{"compound": "Cu8V7WO32", "space_group": "P1", "method": "r2SCAN+U+rVV10", "ΔH_f [eV/atom]": -1.52}